Simulation summary

Task: estimate the PET-OMat-S (machine-learned potential) result for InGa2Al2P5 (I-4m2) ((001)-plane biaxial strain: -4.5%, cell clamped out of plane).
Answer: E_strain 51.39 meV/atom and average in-plane stress (tensile positive) -9.185 GPa

Task: estimate the SevenNet-l3i5 (machine-learned potential) result for IrRhSi2 (P21/m) (biaxially strained by +0.5% in the (010) plane).
Answer: E_strain 0.421 meV/atom and average in-plane stress (tensile positive) 0.975 GPa

Task: estimate the rigid-ion Morse (force field) result for polar orthorhombic zirconia ((010)-plane biaxial strain: +3%, cell clamped out of plane) (remark: doubtful).
Answer: E_strain 2.438 meV/atom and average in-plane stress (tensile positive) -11.66 GPa

Task: estimate the PBEsol result for Sn2Ge3Se5 (Immm) (biaxially strained by +1.5% in the (001) plane).
Answer: E_strain 3.778 meV/atom and average in-plane stress (tensile positive) 1.772 GPa

Task: estimate the PBEsol result for La5Ag4Cd (P4/mmm) ((001)-plane biaxial strain: +2%, cell clamped out of plane) (remark: doubtful).
Answer: E_strain 6.900 meV/atom

Task: estimate the BEEF-vdW result for sodium carbonate (P63/mmc) (biaxially strained by -1% in the (0001) plane).
Answer: E_strain 1.259 meV/atom and average in-plane stress (tensile positive) -1.371 GPa

Q: What does r2SCAN give for In3B2SbAs4 (Imm2) (-1.2% uniaxial strain along [100]) (remark: doubtful)?
A: The E_strain is 0.595 meV/atom.

Task: estimate the r2SCAN result for Cd2Ge3O8 (C2/m) (-2.4% uniaxial strain along [100]).
Answer: E_strain 3.918 meV/atom and uniaxial stress (tension positive) -4.396 GPa

Task: estimate the EAM (force field) result for Ta4AlW5 (P4/mmm) (biaxially strained by +1.2% in the (100) plane).
Answer: E_strain 4.605 meV/atom and average in-plane stress (tensile positive) 3.583 GPa

Task: estimate the MACE-MPA-0 (machine-learned potential) result for La4CoBiSb (Amm2) (+1.5% uniaxial strain parallel to [100]).
Answer: E_strain 1.234 meV/atom and uniaxial stress (tension positive) 0.859 GPa

Q: What does PET-OMat-S (machine-learned potential) give for Fe4Ir (I4/m) (biaxially strained by +1.2% in the (100) plane)?
A: The E_strain is 2.882 meV/atom and the average in-plane stress (tensile positive) is 3.047 GPa.

Q: What does r2SCAN give for SrAg3Al2 (P6/mmm) (-3% uniaxial strain along [0001]) (remark: doubtful)?
A: The E_strain is 5.519 meV/atom.

Q: What does PET-OMat-S (machine-learned potential) give for WMoRuCo5 (C2) (-1.6% uniaxial strain parallel to [010])?
A: The E_strain is 3.724 meV/atom and the uniaxial stress (tension positive) is -6.117 GPa.

Q: What does CHGNet 0.3.0 (machine-learned potential) give for ZnN6 (C2) (biaxially strained by +2.4% in the (010) plane)?
A: The E_strain is 0.809 meV/atom and the average in-plane stress (tensile positive) is 0.302 GPa.

Task: estimate the MS1 result for AuSbO2 (R-3m) (biaxially strained by -2% in the (0001) plane).
Answer: E_strain 4.516 meV/atom and average in-plane stress (tensile positive) -1.929 GPa

Q: What does HSEsol give for NbCoCu4 (F-43m) (biaxially strained by -3% in the (001) plane)?
A: The E_strain is 25.40 meV/atom and the average in-plane stress (tensile positive) is -11.96 GPa.